Simulation summary

## BiSbIn2O6 in Pmn21, +1% uniaxial strain along [001]
DD-RSH-CAM+SOC results
theoretical band gap: 3.45 eV